Computed values

At the PBE level, the (100) surface of orthorhombic NiGe (space group Pnma) (5.4 Å film) shows a WF of 4.45 eV.